DFT results

- orthorhombic Ag1 Si2 Sr1 (Cmcm): DFT-r2SCAN volume-normalised absorption cross-section of a small spherical particle in water over 400–700 nm 16 μm²/μm³, volume-normalised absorption cross-section of a small spherical particle in water over 700–1350 nm 10 μm²/μm³
- orthorhombic As4 Ba1 Ni2 Sr1 (Amm2): DFT-r2SCAN volume-normalised absorption cross-section of a small spherical particle in water over 400–700 nm 21 μm²/μm³, volume-normalised absorption cross-section of a small spherical particle in water over 700–1350 nm 7.7 μm²/μm³
- tetragonal Ag2 Cs3 I7 (I4/mmm): r²SCAN+rVV10 volume-normalised absorption cross-section of a small spherical particle in water over 400–700 nm 6.4 μm²/μm³, volume-normalised absorption cross-section of a small spherical particle in water over 700–1350 nm 23 μm²/μm³
- tetragonal Ag1 Bi1 Sn2 (P4/mmm): r²SCAN+rVV10 volume-normalised absorption cross-section of a small spherical particle in water over 400–700 nm 8.1 μm²/μm³, volume-normalised absorption cross-section of a small spherical particle in water over 700–1350 nm 1.8 μm²/μm³